a-SiO2 (4.1 OH/nm²), reaction [C4H9O3P]H* + RuO4 → [C4H9O3P]ORuO2(OH)* at a full inhibitor layer of butylphosphonic acid (bound by BuPO3H2 + OH* → PC4H10O3* + H2O; 3.4 per nm²), lateral cell area 1.45 nm², under 10 Pa of gas; transition-state theory on r2SCAN+rVV10 (remark: not checked against measurements; one patch of a glass that a learned potential made; the slab has a lower form; with estimated vibrations); Arrhenius activation energy of the reaction from the adsorbed state (250 °C): 1.07 eV; log10 of the prefactor of the reaction from the adsorbed state in s⁻¹ (250 °C): 12.2; log10 of the rate constant of the reaction from the adsorbed state in s⁻¹ (250 °C): 1.9; log10 of the reverse rate constant in s⁻¹ (250 °C): -3.9; log10 of the reaction probability per collision (250 °C): -8.7
amorphous Si3N4 with 4.3 NH2 and 4.3 NH per nm², reaction NH2* + HCOOH → O2CH* + NH3, 1.16 nm² cell, gas at 10 Pa; transition-state theory on HSE06-D3(BJ)//r2SCAN+rVV10 (remark: r2SCAN+rVV10 missed its lab check on sticking probabilities; its edge-sharing tetrahedra may be unusually reactive; one patch of a glass that a learned potential made; the slab has a lower form); Arrhenius activation energy of the reaction from the adsorbed state (250 °C): 1.05 eV; log10 of the rate constant of the reaction from the adsorbed state in s⁻¹ (250 °C): 3.4; log10 of the reverse rate constant in s⁻¹ (250 °C): 5.0; log10 of the reaction probability per collision (250 °C): -4.7